Calculated properties

binary-encounter-Bethe (BEB) theory on G0W0 levels//ωB97X-D3(BJ) run on gaseous GaCl(OiPr), name: chloro(isopropoxo)gallium (remark: not checked against measurements) finished: total electron-impact ionization cross section at 70 eV = 16.7 Å², total electron-impact ionization cross section at 100 eV = 16.3 Å², total electron-impact ionization cross section at 200 eV = 13.2 Å², total electron-impact ionization cross section at 500 eV = 8.05 Å², total electron-impact ionization cross section at 1000 eV = 4.99 Å²
binary-encounter-Bethe (BEB) theory on G0W0 levels//ωB97X-D3(BJ) run on gaseous SiFI, name: fluoroiodosilylene (remark: not checked against measurements) finished: total electron-impact ionization cross section at 70 eV = 9.62 Å², total electron-impact ionization cross section at 100 eV = 9.02 Å², total electron-impact ionization cross section at 200 eV = 6.86 Å², total electron-impact ionization cross section at 500 eV = 3.92 Å², total electron-impact ionization cross section at 1000 eV = 2.36 Å²
binary-encounter-Bethe (BEB) theory on G0W0 levels//ωB97X-D3(BJ) run on gaseous GeBrI2, name: bromodiiodogermyl radical (remark: not checked against measurements) finished: total electron-impact ionization cross section at 70 eV = 18.7 Å², total electron-impact ionization cross section at 100 eV = 17.0 Å², total electron-impact ionization cross section at 200 eV = 12.2 Å², total electron-impact ionization cross section at 500 eV = 6.64 Å², total electron-impact ionization cross section at 1000 eV = 3.90 Å²
binary-encounter-Bethe (BEB) theory on G0W0 levels//ωB97X-D3(BJ) run on gaseous FeBr(CO), name: bromo(carbonyl)iron (remark: not checked against measurements) finished: total electron-impact ionization cross section at 70 eV = 10.8 Å², total electron-impact ionization cross section at 100 eV = 10.8 Å², total electron-impact ionization cross section at 200 eV = 9.13 Å², total electron-impact ionization cross section at 500 eV = 5.73 Å², total electron-impact ionization cross section at 1000 eV = 3.58 Å²
binary-encounter-Bethe (BEB) theory on G0W0 levels//ωB97X-D3(BJ) run on gaseous SiCl(NCO), name: chloro(isocyanato)silicon (remark: not checked against measurements) finished: total electron-impact ionization cross section at 70 eV = 11.0 Å², total electron-impact ionization cross section at 100 eV = 10.7 Å², total electron-impact ionization cross section at 200 eV = 8.55 Å², total electron-impact ionization cross section at 500 eV = 5.04 Å², total electron-impact ionization cross section at 1000 eV = 3.06 Å²
binary-encounter-Bethe (BEB) theory on G0W0 levels//ωB97X-D3(BJ) run on gaseous RuCl3Br, name: bromotrichlororuthenium (remark: not checked against measurements; a ground state's spin is unsure) finished: total electron-impact ionization cross section at 70 eV = 19.6 Å², total electron-impact ionization cross section at 100 eV = 18.8 Å², total electron-impact ionization cross section at 200 eV = 14.7 Å², total electron-impact ionization cross section at 500 eV = 8.49 Å², total electron-impact ionization cross section at 1000 eV = 5.11 Å²
binary-encounter-Bethe (BEB) theory on Hartree-Fock orbitals with an ωB97M-V threshold run on gaseous BMe3(OMe2), name: (dimethyl ether)trimethylboron (remark: not checked against measurements) finished: total electron-impact ionization cross section at 70 eV = 18.5 Å², total electron-impact ionization cross section at 100 eV = 18.1 Å², total electron-impact ionization cross section at 200 eV = 14.4 Å², total electron-impact ionization cross section at 500 eV = 8.42 Å², total electron-impact ionization cross section at 1000 eV = 5.10 Å²
binary-encounter-Bethe (BEB) theory on G0W0 levels//ωB97X-D3(BJ) run on gaseous Si(SiH3)F2, name: difluoro(silyl)silicon (remark: not checked against measurements) finished: total electron-impact ionization cross section at 70 eV = 9.31 Å², total electron-impact ionization cross section at 100 eV = 9.16 Å², total electron-impact ionization cross section at 200 eV = 7.45 Å², total electron-impact ionization cross section at 500 eV = 4.49 Å², total electron-impact ionization cross section at 1000 eV = 2.76 Å²